{"formula": "hexagonal molybdenum phosphide", "sg": "P-6m2, #187", "case": "free-standing [10-10] nanowire (d = 0.44 nm), 6-atom Mo3P3 repeat unit", "xc": "DFT-r2SCAN", "remark": "this method missed its lab check on elements' work functions; partly reconstructed from the ideal cut; magnetic here, unlike the bulk, perhaps spuriously", "work function [eV]": 4.62}
{"formula": "LiPt", "sg": "P-6m2", "case": "averaged over orientations, single crystal with fully diffuse surfaces", "xc": "r2SCAN + a Boltzmann size-effect model", "remark": "not checked against measurements; its bulk resistivity comes from a calculation that missed its lab check", "thin-film resistivity at 295 K (5 nm thick) [μΩ cm]": 21.4, "thin-film resistivity at 295 K (10 nm thick) [μΩ cm]": 14.3, "thin-film resistivity at 295 K (20 nm thick) [μΩ cm]": 10.4, "thin-film resistivity at 295 K (50 nm thick) [μΩ cm]": 7.77}
{"formula": "a free-standing (001) film of 10 cation layers cut from rutile (P42/mnm) SnO2", "case": "bare", "xc": "one-shot HSE06 on r2SCAN+rVV10 orbitals and geometries", "remark": "not checked against measurements; a one-shot gap may be too wide; the k-mesh can miss a band edge", "electron affinity (from the bulk band edge, mean of both faces) [eV]": 4.62}
{"formula": "amorphous Ga-Zn oxide (Ga:Zn = 1:1)", "case": "O atom (bonded to 1 Ga and 2 Zn at 1.84 to 2.03 Å), defect-free, quenched sample 1", "xc": "DFT-r2SCAN", "remark": "such values missed their lab check; a learned potential made the glass", "quadrupole coupling C_Q of ¹⁷O [MHz]": 3.68, "field-gradient asymmetry η": 0.18}